Calculated properties

With r2SCAN meta-GGA, we obtain for a (1 0 -2)-oriented surface of CuPdTe4 in P2/m, monoclinic (remark: perhaps lowered by a distortion) an E_surf of 0.3 J/m^2. Calculations on a (10-10)-oriented surface of Zr2AlN MAX phase with DFT (PBEsol) yield an E_surf of 1.7 J/m^2. Calculations on the (212) surface of ScAgSn2 in P4/mmm with r2SCAN meta-GGA yield an E_surf of 0.7 J/m^2. With r2SCAN meta-GGA, we obtain for a (10-11)-oriented surface of Fe12Rh in R-3, rhombohedral an E_surf of 2.6 J/m^2. With r2SCAN meta-GGA, we obtain for a (11-20)-oriented surface of CaCu5 in P6/mmm, hexagonal an E_surf of 1.4 J/m^2. Calculations on a (0 0 1)-oriented surface of TiGaAl2 in I4/mmm, tetragonal with r2SCAN meta-GGA yield an E_surf of 1.8 J/m^2. With r2SCAN meta-GGA, we obtain for the (110) surface of CsRuS2 in C2/c an E_surf of 0.2 J/m^2. Calculations on a (2 1 0)-oriented surface of ZrCoP in Pnma, orthorhombic (spin-unpolarized) with DFT (PBEsol) yield an E_surf of 2.1 J/m^2. Calculations on a (11-20)-oriented surface of Ba2BiNbO6 in R-3, rhombohedral with r2SCAN meta-GGA (remark: may be polar) yield an E_surf of 1.1 J/m^2. With r2SCAN meta-GGA, we obtain for a (1 0 -1)-oriented surface of La2RhAu in P21/m, monoclinic an E_surf of 0.9 J/m^2. With r2SCAN meta-GGA, we obtain for the (11-1) surface of RhSbAs in P21/c an E_surf of 1.3 J/m^2. With r2SCAN+rVV10, we obtain for the (20-1) surface of CoGa3(NO2)4(NO3)16 in C2 (no spin) (remark: perhaps lowered by a distortion) an E_surf of 0.3 J/m^2. With r2SCAN+rVV10, we obtain for a (0 1 0)-oriented surface of SrAg2GeSe4 in I222, orthorhombic an E_surf of 0.4 J/m^2. Calculations on a (1 0 1)-oriented surface of Ce5Sn3 in I4/mcm, tetragonal with r2SCAN+rVV10 yield an E_surf of 1.2 J/m^2. With r2SCAN meta-GGA, we obtain for the (010) surface of La5Ge4 in Pnma an E_surf of 0.9 J/m^2. With r2SCAN meta-GGA, we obtain for a (1 0 4)-oriented surface of Ti5Zn2Al in P4/mmm, tetragonal an E_surf of 1.9 J/m^2. With r2SCAN+rVV10, we obtain for a (1 0 0)-oriented surface of Hg2SnS2Br2 in P21/c, monoclinic an E_surf of 0.3 J/m^2. With r2SCAN meta-GGA, we obtain for a (1 0 -1)-oriented surface of Sc3SiTe2 in C2/m, monoclinic an E_surf of 0.6 J/m^2. Calculations on a (1 3 1)-oriented surface of Li3Zn2SbO6 in C2/m, monoclinic with r2SCAN meta-GGA yield an E_surf of 0.9 J/m^2. Calculations on the (110) surface of In5Se in C2/m with r2SCAN meta-GGA yield an E_surf of 0.4 J/m^2. With r2SCAN meta-GGA, we obtain for the (110) surface of Zr2Ni3Si4 in Cmce (no spin) an E_surf of 2.0 J/m^2. With r2SCAN meta-GGA, we obtain for a (1 1 0)-oriented surface of Co5Pt4 in I4/mmm, tetragonal an E_surf of 1.9 J/m^2. Calculations on the (130) surface of Ca2Ni7P4 in Pmn21 (no spin) with r2SCAN meta-GGA yield an E_surf of 1.3 J/m^2. Calculations on a (4 1 1)-oriented surface of Nb5Ga3 in I4/mcm, tetragonal with r2SCAN meta-GGA yield an E_surf of 2.3 J/m^2. Calculations on a (1 1 1)-oriented surface of B2 GdZn with r2SCAN meta-GGA yield an E_surf of 1.2 J/m^2. Calculations on a (0 2 1)-oriented surface of Y2Pd5Ga5 in Pmmm, orthorhombic with r2SCAN meta-GGA yield an E_surf of 1.3 J/m^2. With r2SCAN meta-GGA, we obtain for a (1 1 1)-oriented surface of RuAl4 in P-421c, tetragonal an E_surf of 1.5 J/m^2. Calculations on a (0 2 1)-oriented surface of sodium tetrachloroindate (NaInCl4) in Pbcn, orthorhombic with r2SCAN+rVV10 yield an E_surf of 0.3 J/m^2. With r2SCAN+rVV10, we obtain for the (010) surface of PbGeSe2 in Pmc21 an E_surf of 0.5 J/m^2. With r2SCAN meta-GGA, we obtain for a (0 0 1)-oriented surface of ε-tricopper antimonide an E_surf of 0.3 J/m^2. Calculations on a (1 0 1)-oriented surface of Cu2GaAlTe4 in I-4, tetragonal with r2SCAN+rVV10 yield an E_surf of 0.6 J/m^2. Calculations on the (0001) surface of Ta2MnFe3 in P63/mmc with r2SCAN meta-GGA yield an E_surf of 2.8 J/m^2.